| formula | space group | system | functional | remark | result |
|---|---|---|---|---|---|
| reaction Ru(CH2CHCHCH2)(PhEt)* → Ru(CH2CHCHCH)(PhEt)* + H* on Ru(10-15) precovered with 1.2 PhEt per nm² | - | 1.69 nm² cell, PhEt: ethylbenzene | r2SCAN+rVV10//rev-vdW-DF2 | the same calculation in rev-vdW-DF2 missed its lab check on clean surfaces' barriers; an adsorbate's ring lies on the surface, and has nearly left its metal | intrinsic activation energy of the surface step, from the adsorbed reactant 0.41 eV |
| layered hexagonal (held flat) GaN with Fe on 8.33% of the cation sites | - | stress-free, one quasi-random Ga44Fe4N48 cell | r2SCAN+rVV10 | - | effective coordination number of Ga 3.6; average bond length of Ga 1.941 angstrom; effective coordination number of Fe 3.6; average bond length of Fe 1.971 angstrom; effective coordination number of N 3.6; average bond length of N 1.943 angstrom |
| reaction of Ti(CH3)Cl3* with H* to form Ti(CH3)Cl2* and HCl* on Si-terminated C49-TiSi2(021) (cell with a < c < b) | - | - | r2SCAN+rVV10//rev-vdW-DF2 | the same calculation in rev-vdW-DF2 missed its lab check; an adsorbed state has a lower form, perhaps behind a barrier; only an estimate, as no saddle converged | E_a relative to separately adsorbed reactants 1.06 eV |
| Pt(110)/ZrO2(100)/Pt(110) heterostructure in short circuit with ZrO2 in the P42/nmc phase | - | 8 cation planes thick, clamped to the polar phase's lattice, pseudocubic indices, fourfold axis in the plane along the polar phase's long axis, fcc Pt strained to fit the film, abrupt single-domain model | LDA on r2SCAN+rVV10 geometries | the same calculation in HSE06 missed its lab check; the electrode is strained by up to 5.3%; an electrode reconstructed | average electron Schottky barrier of the top and bottom interfaces 1.60 eV; two-interface average hole barrier Φ_h 2.37 eV |
| cubic indium oxide | - | Hg on the In site (Hg_In), charge 0, spin 1/2, on the In site with 6 O at a mean 2.19 Å, about C2 symmetry, nucleus: O with 1 Hg at 2.13 Å and 3 In at 2.19 to 2.23 Å, with the most spin, mean of 2 alike | r2SCAN on HSE06 geometries | - | C_Q(¹⁷O) -5.08 MHz; net spin within the atom's Voronoi cell 0.197 electrons |
| wurtzite gallium nitride | P63mc, no. 186 | Li–P defect pair (Li_Ga–P_N), charge -2, C3v symmetry, local vibrational mode: the highest of 7, mostly of atoms other than the defect's Li | DFT (r2SCAN) | may lie within the host's longitudinal optical band | kinetic energy distribution (KED) fraction for the most strongly contributing of 3 N atoms located 1.99 Å from the defect Li 0.28; KE(N)/KE(mode) for N at 1.99 Å from defect Li (2nd highest ratio of 3 such atoms) 0.27; KE(N)/KE(mode) for N at 1.99 Å from defect Li (3rd highest ratio of 3 such atoms) 0.20 |
| gas-phase proton-transfer reaction Ta(OH)2I3 + H2O → Ta(OH)3I2 + HI | - | - | ωB97M-V//ωB97X-D3(BJ) | this method missed its lab check on transition metals' reaction enthalpies | enthalpy change of the reaction at 298 K -18.9 kJ mol⁻¹; reaction Gibbs energy Δ_rG at 100 °C and 1 bar -22.9 kJ mol⁻¹; reaction Gibbs energy Δ_rG at 200 °C and 1 bar -24.5 kJ mol⁻¹; reaction Gibbs energy Δ_rG at 300 °C and 1 bar -26.3 kJ mol⁻¹; reaction Gibbs energy Δ_rG at 400 °C and 1 bar -28.3 kJ mol⁻¹ |
| cobalt interstitial in amorphous Y2O3 | - | charge 0, mean over cells' lowest sites | DFT (r2SCAN) | not checked against measurements; a learned potential made the glass; the glass settled further in some cells | solution energy relative to bulk Co 1.76 eV; insertion energy relative to an isolated Co atom -2.86 eV |
| monolayer of MoS2, then modified (S replaced by O: 8.6 per nm²) | - | recoil ejection of Mo from the surface, kick along the outward normal to the Mo atom, which has 3 Mo-S and 3 Mo-O bonds to the surface and lies 1.63 Å below the highest atom, 1.40 nm² cell at 0 K | DFT (r2SCAN) | not checked against measurements | single-point removal energy of neutral Mo with no geometry optimization 13.45 eV |
| aqueous conversion of [Cd(C2H4NO2)2(H2O)2] (distorted octahedral, singlet, ligand bound by 2 amine N and 2 carboxyl O) to [Cd(C2H4NO2)2] (tetrahedral, singlet, ligand bound by 2 amine N and 2 carboxyl O) | - | balanced by liquid water; ligand, in any protonation state: glycinate | ωB97M-V/SMD//B3LYP-D4 with no outer waters | not checked against measurements | standard Gibbs energy change (ΔG°, 25 °C) 8.8 kJ mol⁻¹ |
| vapor-phase conversion of IrCl3 and Al(C2H5)3 into Ir(C2H5)Cl2 and Al(C2H5)2Cl by exchange of ligands | - | - | ωB97X-D3(BJ) | a species has a lower, rearranged form | reaction entropy ΔS_r (298 K, 1 bar) 5.8 J/(mol K); ΔZPE_rxn 4.3 kJ mol⁻¹ |
| 4H-silicon carbide | P63mc, no. 186 | Pt on the Si site (Pt_Si), 4H polytype, charge -2, spin 1, on the hexagonal site of Si, about C3v symmetry, nucleus: Si with 4 C at 1.80 to 1.90 Å, 3.1 Å from the atom with the most spin, mean of 3 alike | PBEsol on HSE06 geometries | the ground state is unsure; a mean over unlike nuclei or directions; the isotropic part lacks core polarization | ²⁹Si isotropic hf coupling (A_xx + A_yy + A_zz)/3 -10.5 MHz; anisotropic ²⁹Si hyperfine constant b (A∥ = a + 2b) -0.59 MHz |
| gaseous NiF(dmamp) | - | name: (1-dimethylamino-2-methyl-2-propoxo)fluoronickel | G0W0@ωB97X-D3(BJ)//ωB97X-D3(BJ) | not checked against measurements | BE of occupied level 25 (levels counted from the highest, degeneracies grouped) 13.9 eV; BE of occupied level 26 (levels counted from the highest, degeneracies grouped) 14.2 eV; BE of occupied level 27 (levels counted from the highest, degeneracies grouped) 14.5 eV; BE of occupied level 28 (levels counted from the highest, degeneracies grouped) 14.6 eV; BE of occupied level 29 (levels counted from the highest, degeneracies grouped) 14.7 eV; BE of occupied level 30 (levels counted from the highest, degeneracies grouped) 14.7 eV |
| clean GaAs(110) surface | - | surface As atom (bonded to 3 Ga and As; 0.2 Å below the adsorbate-free surface's top heavy atom) beside reacted N2O (split into N2 (with no bond to the surface) and O (on Ga)), coverage 0.74 per nm² | HSE06 ΔSCF on r2SCAN+rVV10 geometries | its lab check passed, but had no case like this; its calibration, in a metal, may not carry over; other products may be lower | E_B(As 3d5/2) (adsorbate-free surface E_vac = 0, calibrated to one experimental line) 46.25 eV |
| interstitial C at the coincidence interface of Al-terminated θ-CuAl2(001) with Ta-terminated WC-type TaN(0001) | - | one solute atom per 1.08 nm², matched at 3:15 surface cells, rotated by 15°, TaN strained by 0.1% and -3.7% | DFT (PBEsol) | not checked against measurements; an idealized interface, with no sites tried inside the TaN | energy of the solute at its most stable segregation site minus that at an interstitial site in bulk CuAl2 -0.50 eV |
| [NbO(H3SiO4)2(OH)(H2O)2] dissolved in water | - | octahedral, singlet, ligand bound by 2 O, protonated at O ×6; ligand, in any protonation state: silicate | ωB97M-V/SMD//B3LYP-D4 with 12 explicit outer waters | - | sum of IAO charges on the outer-shell water molecules 0.35 e |
| non-crystalline In-Ga oxide of metal composition In:Ga = 3:1 | - | In atom (bonded to 6 O at 2.11 to 2.29 Å) (the higher in coupling of 2 such), defect-free, quenched sample 5 | HSE06 on r2SCAN geometries | such values missed their lab check, which had only other elements; a learned potential made the glass; the sign means little, as η is near 1 | QCC C_Q for In-115 -161 MHz |
| beta-Si3N4 | P63/m | Hf on Si's site next to a vacancy of N, on the N site with 3 Si neighbours at a mean 1.73 Å, net spin 1 μB at charge +2 and 0 μB at charge +1 | DFT (r2SCAN) | one charge is never the lowest (negative U); one charge would lose its carrier to a band; such energies were too low in their lab check | vertical emission energy for radiative electron capture at charge state +2 3.73 eV; vertical hole photoionization energy of the defect in charge state +2 1.25 eV |
| amorphous GeO2 | - | reaction Ge-O + HCl → Ge-Cl + H-O of one molecule with one Ge-O bond, at one 1.74 Å bond picked as typical, with the attacked Ge bonded to 4 O, and the leaving O to 2 Ge at an angle of 126° to the bond, before the molecule comes | r2SCAN+rVV10 | a learned potential made the glass | Bader charge on the attacked Ge atom 2.50 e; Bader charge on the leaving O atom -1.25 e |
| Si–O bond cleavage of SiH(CH3)2–OSiH3 by the F⁻ anion in aqueous solution (cluster model of a silylated oxide or low-k dielectric film) | - | 3 further explicit waters, etchant at 1 mol/L, associative path | PBE0-D3(BJ)/SMD//B3LYP-D4 | this method missed its lab check; the change with temperature is unreliable | log₁₀(k_TST/s⁻¹) per bond (80 °C, [etchant] = 1 M) 0.6 |
| Pca2₁ Hf0.75Zr0.25O2 with 12.5% Sc on cation sites, compensated by vacancies on 3.12% of O sites | - | stress-free, one quasi-random Hf21Zr7Sc4O62 cell, uniform polarization reversal through the tetragonal structure | DFT (PBEsol) | not checked against measurements | ferroelectric switching barrier 25.8 meV per formula unit; energy of the switched state relative to the initial state, with the dopant sites unchanged 5.8 meV per formula unit; half of the polarisation reversal 2P_s along the c-axis 42.9 μC/cm² |
| reactant-side complex (gas-phase protolysis, InClI2 + HI → InI3 + HCl) | - | singlet | r2SCAN-D4//ωB97X-D3(BJ) | not checked against measurements | H_rel (298 K, separated reactants as zero) -24.7 kJ mol⁻¹ |
| non-crystalline In-Zn oxide of metal composition In:Zn = 1:5 | - | O atom (bonded to 1 In and 3 Zn; 3.47 Å from the defect) at an O vacancy (charge +2; the missing O was bonded to 3 In and 1 Zn; nearest metals In at 2.3 Å, In at 2.4 Å, In at 2.7 Å, Zn at 2.8 Å and Zn at 3.2 Å) | HSE06 on r2SCAN geometries | such values missed their lab check; a learned potential made the glass | C_Q(¹⁷O) -2.98 MHz |
| adsorbate-free monoclinic HfO2(-111) | - | one impact of a neutral 25 eV Br atom, incident along the normal, aimed at a point 0.1 Å from the highest Hf atom, on a line that passes 1.69 Å from O at the top and 0.10 Å from Hf 0.9 Å below the top, slab at 0 K, at the moment of the greatest force on the projectile | PBEsol on r2SCAN geometries | not checked against measurements; one trajectory, not a mean | relative potential energy (reference: substrate at rest, projectile far from the surface) 16.80 eV |